DFT results

| formula | space group | system | theory | result | measured |
|---|---|---|---|---|---|
| Ba7Cu24ZnO32 | P1 | - | r²SCAN+U | density 5.41 g/cm³; energy above competing phases 47 meV/atom | - |
| TlCu4Te3 | P4/mmm | no spin | DFT (r2SCAN) | density 6.16 g/cm³; cohesive energy 3.13 eV/atom; states at Fermi level 0.264 per eV per atom | - |
| MnFeGa2 | Pmmm | - | DFT (r2SCAN) | density 7.72 g/cm³; energy above competing phases 14 meV/atom; cohesive energy 3.56 eV/atom; states at Fermi level 0.28 per eV per atom | - |
| TiV2O4 | P-1 | - | r²SCAN+U | density 4.75 g/cm³; energy above competing phases 51 meV/atom | - |
| Bi3AsS3 | P21/m | - | r²SCAN+rVV10 | density 6.99 g/cm³; energy above competing phases 66 meV/atom; cohesive energy 3.12 eV/atom | - |
| LaPd2Si2 | I4/mmm | - | DFT (r2SCAN) | density 7.40 g/cm³; energy above competing phases -44 meV/atom; cohesive energy 5.25 eV/atom; states at Fermi level 0.46 per eV per atom | - |
| PbGeS2 | Pmc21 | - | r²SCAN+rVV10 | density 6.17 g/cm³; energy above competing phases 36 meV/atom; cohesive energy 3.79 eV/atom | - |
| RhTa3S6 | P6322 | - | r²SCAN+rVV10 | density 8.15 g/cm³; energy above competing phases -34 meV/atom; cohesive energy 6.10 eV/atom; states at Fermi level 0.32 per eV per atom | - |
| β-CaP2O6 | - | - | DFT (r2SCAN) | density 2.86 g/cm³; energy above competing phases -12 meV/atom; cohesive energy 5.60 eV/atom | density = 2.872 g/cm³ (monoclinic, crystalline polyphosphate fibre) |
| RuPS | P21/c | - | r²SCAN+rVV10 | density 6.09 g/cm³; energy above competing phases 88 meV/atom; cohesive energy 5.14 eV/atom | density = 6.04 g/cm³ (arsenopyrite type, 298 K, X-ray density) |
| W7Mo | P4/mmm | - | DFT (r2SCAN) | density 18.08 g/cm³; energy above competing phases 1 meV/atom; cohesive energy 7.68 eV/atom; states at Fermi level 0.43 per eV per atom | - |
| B2 YCu | - | - | DFT (r2SCAN) | density 6.09 g/cm³; energy above competing phases 20 meV/atom; cohesive energy 4.24 eV/atom; states at Fermi level 0.54 per eV per atom | - |
| LiMg6GaO8 | P4/mmm | - | DFT (r2SCAN) | density 3.96 g/cm³; energy above competing phases 44 meV/atom; cohesive energy 5.08 eV/atom | - |
| TbFe4B | P6/mmm | - | DFT (r2SCAN) | density 8.29 g/cm³; energy above competing phases 20 meV/atom; states at Fermi level 0.40 per eV per atom | - |
| CuHg3Se4 | I-42m | - | r²SCAN+rVV10 | density 7.75 g/cm³; energy above competing phases 42 meV/atom; cohesive energy 2.34 eV/atom; states at Fermi level 0.41 per eV per atom | - |
| BeIn2Se4 | I-42m | - | r²SCAN+rVV10 | density 5.13 g/cm³; energy above competing phases -2 meV/atom; cohesive energy 3.60 eV/atom | - |